r²SCAN run on SrNbNi4O8 in P4/m finished: magnetization M = 0.3 μB/atom
LAK run on NiPt in R-3m, No. 166 finished: magnetization M = 0.6 μB/atom; vs experiment: NiPt (disordered, Fm-3m): saturation moment per atom 0.25 μB (disordered, vibrating sample magnetometer)